Calculated properties

Q: What does scalar-relativistic CCSD(T) give for an isolated pair of neutral Tc and La atoms (lowest electronic state found, relative to the separate atoms) (remark: not checked against measurements)?
A: The interatomic potential energy U(r) at r = 0.9 Å is 412.7 eV, the interatomic potential energy U(r) at r = 1 Å is 258.7 eV, the interatomic potential energy U(r) at r = 1.1 Å is 160.3 eV, the interatomic potential energy U(r) at r = 1.2 Å is 98.19 eV, the interatomic potential energy U(r) at r = 1.3 Å is 59.22 eV and the interatomic potential energy U(r) at r = 1.4 Å is 34.69 eV.

Task: estimate the scalar-relativistic LDA result for an isolated pair of neutral Tc and Rh atoms (lowest electronic state found, relative to the separate atoms) (remark: not checked against measurements).
Answer: interatomic potential energy U(r) at r = 0.3 Å 11310.6 eV, interatomic potential energy U(r) at r = 0.35 Å 7768.3 eV, interatomic potential energy U(r) at r = 0.4 Å 5370.9 eV, interatomic potential energy U(r) at r = 0.45 Å 3791.0 eV, interatomic potential energy U(r) at r = 0.5 Å 2768.1 eV and interatomic potential energy U(r) at r = 0.6 Å 1574.9 eV

Q: What does scalar-relativistic MP2 give for the isolated neutral Cr–I diatomic system (lowest-energy state found, with respect to the isolated atoms) (remark: not checked against measurements)?
A: The interatomic potential energy U(r) at r = 0.45 Å is 2784.1 eV, the interatomic potential energy U(r) at r = 0.5 Å is 2032.2 eV, the interatomic potential energy U(r) at r = 0.6 Å is 1101.5 eV, the interatomic potential energy U(r) at r = 0.7 Å is 645.2 eV, the interatomic potential energy U(r) at r = 0.8 Å is 405.1 eV and the interatomic potential energy U(r) at r = 0.9 Å is 264.2 eV.

Task: estimate the scalar-relativistic ωB97M-V result for the isolated neutral Sb–La diatomic system (lowest-energy state found, with respect to the isolated atoms) (remark: not checked against measurements).
Answer: interatomic potential energy U(r) at r = 0.8 Å 775.3 eV, interatomic potential energy U(r) at r = 0.9 Å 494.4 eV, interatomic potential energy U(r) at r = 1 Å 320.2 eV, interatomic potential energy U(r) at r = 1.1 Å 213.5 eV, interatomic potential energy U(r) at r = 1.2 Å 146.3 eV and interatomic potential energy U(r) at r = 1.3 Å 102.0 eV

Q: What does scalar-relativistic LDA give for the isolated neutral Fe–Te diatomic system (lowest-energy state found, with respect to the isolated atoms) (remark: not checked against measurements)?
A: The interatomic potential energy U(r) at r = 0.7 Å is 637.8 eV, the interatomic potential energy U(r) at r = 0.8 Å is 391.8 eV, the interatomic potential energy U(r) at r = 0.9 Å is 247.8 eV, the interatomic potential energy U(r) at r = 1 Å is 157.8 eV, the interatomic potential energy U(r) at r = 1.1 Å is 98.29 eV and the interatomic potential energy U(r) at r = 1.2 Å is 61.70 eV.

Q: What does scalar-relativistic CCSD(T) give for the isolated neutral Ba–Lu diatomic system (lowest-energy state found, with respect to the isolated atoms) (remark: not checked against measurements; less sure, as one determinant describes the pair poorly)?
A: The interatomic potential energy U(r) at r = 2 Å is 7.620 eV and the interatomic potential energy U(r) at r = 2.8 Å is 0.206 eV.

Task: estimate the scalar-relativistic PBE0 result for the isolated neutral Ti–Cs diatomic system (lowest-energy state found, with respect to the isolated atoms) (remark: not checked against measurements).
Answer: interatomic potential energy U(r) at r = 0.3 Å 7710.9 eV, interatomic potential energy U(r) at r = 0.35 Å 5214.9 eV, interatomic potential energy U(r) at r = 0.4 Å 3676.7 eV, interatomic potential energy U(r) at r = 0.45 Å 2679.5 eV, interatomic potential energy U(r) at r = 0.5 Å 1969.1 eV and interatomic potential energy U(r) at r = 0.6 Å 1084.6 eV

Q: What does scalar-relativistic CCSD(T) give for the isolated neutral Al–Kr diatomic system (lowest-energy state found, with respect to the isolated atoms) (remark: not checked against measurements)?
A: The interatomic potential energy U(r) at r = 2.2 Å is 1.643 eV, the interatomic potential energy U(r) at r = 2.4 Å is 0.916 eV, the interatomic potential energy U(r) at r = 2.6 Å is 0.510 eV, the interatomic potential energy U(r) at r = 2.8 Å is 0.276 eV, the interatomic potential energy U(r) at r = 3 Å is 0.141 eV and the interatomic potential energy U(r) at r = 3.25 Å is 0.053 eV.

Task: estimate the scalar-relativistic PBE0 result for the isolated neutral Ag–Os diatomic system (lowest-energy state found, with respect to the isolated atoms) (remark: not checked against measurements; lacks spin-orbit coupling, which matters here).
Answer: interatomic potential energy U(r) at r = 1.8 Å 6.980 eV, interatomic potential energy U(r) at r = 2 Å 1.914 eV, interatomic potential energy U(r) at r = 2.2 Å -0.297 eV and interatomic potential energy U(r) at r = 2.4 Å -1.106 eV

Task: estimate the scalar-relativistic LDA result for the isolated neutral Zr–Bi diatomic system (lowest-energy state found, with respect to the isolated atoms) (remark: not checked against measurements; lacks spin-orbit coupling, which matters here).
Answer: interatomic potential energy U(r) at r = 1.8 Å 9.896 eV, interatomic potential energy U(r) at r = 2 Å 1.709 eV, interatomic potential energy U(r) at r = 2.2 Å -2.181 eV and interatomic potential energy U(r) at r = 2.4 Å -3.673 eV

Task: estimate the scalar-relativistic CCSD(T) result for a system of two uncharged Os atoms in free space (lowest-energy state found, with respect to the isolated atoms) (remark: not checked against measurements).
Answer: interatomic potential energy U(r) at r = 0.45 Å 7593.8 eV and interatomic potential energy U(r) at r = 0.5 Å 5334.8 eV

Q: What does scalar-relativistic Hartree-Fock give for the isolated neutral Al–Mn diatomic system (lowest-energy state found, with respect to the isolated atoms) (remark: not checked against measurements)?
A: The interatomic potential energy U(r) at r = 0.15 Å is 11086.4 eV, the interatomic potential energy U(r) at r = 0.2 Å is 6330.6 eV, the interatomic potential energy U(r) at r = 0.25 Å is 4019.9 eV, the interatomic potential energy U(r) at r = 0.3 Å is 2710.6 eV, the interatomic potential energy U(r) at r = 0.35 Å is 1831.4 eV and the interatomic potential energy U(r) at r = 0.4 Å is 1273.2 eV.